{"compound": "AgSb4Se7", "space_group": "No. 164", "method": "r2SCAN+rVV10", "formation energy per atom [eV atom⁻¹]": -0.25}
{"compound": "CaMg9Pt2", "space_group": "No. 141", "method": "r²SCAN", "formation energy per atom [eV atom⁻¹]": -0.39}
{"compound": "RbBBr4", "space_group": "No. 63", "method": "r2SCAN+rVV10", "formation energy per atom [eV atom⁻¹]": -1.06}
{"compound": "SnTaV2O8", "space_group": "Cmmm", "method": "r2SCAN+U", "formation energy per atom [eV atom⁻¹]": -2.54}